Computed values

formula  symmetry  system  method  electron affinity [eV]
(100) BiCuSeO surface  P4/nmm  7.8 Å film  HSE06  3.52